Simulation summary

1. amorphous In-Ga-Zn-O (In:Ga:Zn = 2:1:2), Ga atom (bonded to 4 O; 3.49 Å from the defect) at an O vacancy (charge 0; the missing O was bonded to 3 In and 1 Ga; nearest metals Ga at 1.8 Å, In at 2.0 Å, In at 2.4 Å, In at 2.5 Å and Ga at 3.5 Å): HSE06 on r²SCAN geometries (remark: such values missed their lab check; a learned potential made the glass) ⁷¹Ga quadrupole coupling C_Q (eQV_zz/h) -22.9 MHz
2. amorphous In-Ga-Zn-O (In:Ga:Zn = 2:2:1), Ga atom (bonded to 5 O; 3.98 Å from the defect) at interstitial H (charge +1; as a hydroxyl; nearest metals Zn at 2.5 Å, Zn at 2.6 Å, Ga at 2.7 Å, In at 2.7 Å and In at 2.9 Å): HSE06 on r²SCAN geometries (remark: such values missed their lab check; a learned potential made the glass) ⁷¹Ga quadrupole coupling C_Q (eQV_zz/h) -17.5 MHz
3. amorphous InGaZnO4 quenched at 270 K/ps, Ga atom (neighbours O at 1.83, 1.88 and 1.96 Å; H at 1.52 Å; nearest metal In at 3.08 Å; 1.52 Å from the defect) at an O vacancy holding two H (charge 0; as two H on metals; the missing O was bonded to 2 In and 1 Ga; nearest metals Ga at 1.8 Å, In at 2.3 Å, Zn at 2.8 Å, In at 2.9 Å and Zn at 3.5 Å): DFT-r2SCAN (remark: such values missed their lab check; a learned potential made the glass; includes a lasting rearrangement of the glass) ⁷¹Ga quadrupole coupling C_Q (eQV_zz/h) -40.6 MHz, quadrupole asymmetry parameter η 0.66
4. amorphous In-Ga-Zn-O (In:Ga:Zn = 4:2:3), Ga atom (neighbours O at 1.79, 1.81, 1.87 and 1.88 Å; nearest metal Ga at 2.94 Å; 2.78 Å from the defect) at interstitial H (charge +1; as a hydroxyl; nearest metals Zn at 2.5 Å, Zn at 2.5 Å, In at 2.5 Å, Ga at 2.8 Å and Ga at 2.8 Å): DFT-r2SCAN (remark: such values missed their lab check; a learned potential made the glass) ⁷¹Ga quadrupole coupling C_Q (eQV_zz/h) -21.5 MHz, quadrupole asymmetry parameter η 0.84